Simulation summary

PET-OMat-S (machine-learned potential) gives tetragonal Ta-Mo compound Ta2Mo3 in I4/mmm, No. 139 (remark: without LO-TO splitting) a top zone-centre optical mode of 258 cm^-1.
CHGNet 0.3.0+D3(BJ) (machine-learned potential) gives tetragonal ordered CdSe0.5Te0.5 in P-4m2, No. 115 (remark: without LO-TO splitting) a top zone-centre optical mode of 131 cm^-1.